{"formula": "BaIrO3", "sg": "P63/mmc", "xc": "DFT-r2SCAN", "density of states at the Fermi energy [per eV per atom]": 0.47}
{"formula": "orthorhombic Y2Ag3Al5", "sg": "Ibam", "xc": "DFT-r2SCAN", "density of states at the Fermi energy [per eV per atom]": 0.35}